DFT results

We ran PET-OMat-S (machine-learned potential) on SnPbSe2 in Pmc21, No. 26 (remark: doubtful: it includes the strain energy of another functional's geometry) and found that its energy of mixing from SnSe and PbSe in the Pnma structure is 22.57 meV/atom.
We ran vdW-DF2 on SnPb3Se4 in Cm, No. 8 (remark: doubtful: it includes the strain energy of another functional's geometry) and found that its energy of mixing from SnSe and PbSe in the Pnma structure is -2.645 meV/atom.